Computed values

We ran rVV10 on Rb2LaSbTe3S (space group Pm) (remark: doubtful) and found that its electron band mass is 0.24 m_0.
When CoPd2 (space group I4/mmm) is calculated with r²SCAN, the longitudinal sound speed in the polycrystalline material is 4.915 km/s, the polycrystalline shear wave velocity is 2.513 km/s and the elastic-constant Debye temperature TD is 349.1 K.
When MoTiGaC (space group P-3m1) is calculated with PET-OMat-S (machine-learned potential), the formation energy per atom is -0.49 eV atom⁻¹.
When beta′-TaRu (at p = 4 GPa) is calculated with GGA-PBEsol, the density of electronic states g(E) within roughly 0.2 eV on either side of the Fermi level is 0.980 states/eV per atom and the mean Fermi velocity ⟨vF⟩ is 5.024 10⁵ m/s.